Computed values

compound & symmetry & case & method & remark & ⁶⁷Zn electric quadrupole coupling e²qQ/h [MHz] \\
\hline
wurtzite ZnO & P63mc & Ag on Zn's site next to Al on Zn's site, charge +1, spin 1/2, about C1 symmetry, nucleus: Zn with 4 O at 1.96 to 1.98 Å, 3.15 Å from the atom with the most spin & PBEsol on HSE06 geometries & the sign means little, as η is near 1 & -3.98 \\